Calculated properties

Calculations on the reaction [C7H5O]* + Mo(CO)6 → [C7H5O]Mo(CO)5* + CO at a full inhibitor layer of benzaldehyde (bound by benzaldehyde → C7H5O* + ½ H2; 2.0 per nm²) on clean W(110) surface (1.48 nm² supercell) with r2SCAN+rVV10 yield a Bader charge of the reacting O atom at the transition state of -1.16 e, a Bader charge of the reacting Mo atom at the transition state of 1.43 e and a Bader charge of the reacting C atom at the transition state of 1.16 e.
With PBEsol on r2SCAN geometries, we obtain for the Si primary knock-on atom (PKA) in Si3N4 (β-Si3N4 crystal structure, CN = 4 (N), 182-atom box at 0 K, knocked away from a bond partner at ca. 3° to their bond axis, 68° from a direct hit on a bonded neighbour, inclined 87° to c, N atom 4.8 Å downrange at a lateral offset of 1.4 Å, single run with E_PKA = 39.1 eV) (remark: not checked against measurements) an energy stored in the relaxed damage of 16.49 eV.
Calculations on an O atom (bonded to 1 In and 3 Zn; to 1 In, 1 Ga and 2 Zn without the defect; 3.99 Å from the defect) at interstitial H (charge -1; as a hydroxyl; nearest metals Ga at 2.4 Å, Zn at 2.5 Å, Ga at 2.7 Å, In at 2.9 Å and Zn at 3.0 Å) in InGaZnO4 in a low-density amorphous state at 5.53 g/cm³ with HSE06 on r2SCAN geometries (remark: such values missed their lab check; a learned potential made the glass; metals trap two of the electrons, and in HSE06 such forms are almost never as stable as charge +1; includes a lasting rearrangement of the glass) yield a quadrupole coupling C_Q of ¹⁷O of 3.93 MHz.
Calculations on amorphous HfO2 with an initial OH coverage of 6.7 nm⁻², after substitution of 3.3 OH/nm² by Cl (1.20 nm² surface cell) with r2SCAN+rVV10 (remark: a rebuilt layer, which a real surface needn't reach; one patch of a glass that a learned potential made) yield a mean Bader charge (added Cl bonded to 1 Hf) of -0.72 e and a mean Cl-Hf bond length (added Cl bonded to 1 Hf) of 2.512 Å.
With r2SCAN+rVV10, we obtain for wurtzite AlN with Zn on 8.33% of the cation sites and Ti on 8.33% of the cation sites ((0001) film at 0% biaxial strain, one quasi-random Al40Zn4Ti4N48 cell) (remark: not checked against measurements) a longitudinal sound speed along c at open circuit of 10.03 km/s.
With harmonic transition-state theory on optB88-vdW//rev-vdW-DF2, we obtain for the reaction Si3H8* + Cl* → SiH3SiH2SiH2* + HCl* on Si-terminated CoSi2(111) (remark: the same calculation in rev-vdW-DF2 missed its lab check on barriers; an adsorbed state has a lower form, perhaps behind a barrier; a lower path, on which other bonds change too, may exist; a lower minimum lies just before the saddle; DFT didn't follow the whole path) a log10 of the forward rate constant in s⁻¹ (200 °C, per site at unit coverages) of 1.5, a log10 of the forward rate constant in s⁻¹ (300 °C, per site at unit coverages) of 3.4 and a log10 of the forward rate constant in s⁻¹ (400 °C, per site at unit coverages) of 4.7.
Calculations on the point defect Li_Ga in alpha-GaN (charge 0, Cs but nearly C3v symmetry, local vibrational mode: the 4th highest of 5, in a phonon gap) with r2SCAN meta-GGA (remark: its lab check passed, but had no case like this) yield a harmonic wavenumber of 384 cm-1 and a harmonic wavenumber (⁶Li in place of ⁷Li at the defect's Li) of 394 cm-1.
Calculations on F on O's site in amorphous Ga-Zn oxide (Ga:Zn = 1:1) (at an O site originally bonded to Ga at 1.80 Å, Zn at 1.85 Å, Zn at 1.96 Å, Fermi level at the conduction band minimum, against ½F2 and ½O2) with r2SCAN meta-GGA (remark: a learned potential made the glass; not checked against measurements; one site in one model; the ion has left its site, so it's more like an interstitial near a neutral vacancy) yield a formation energy (charge -1) of 0.18 eV.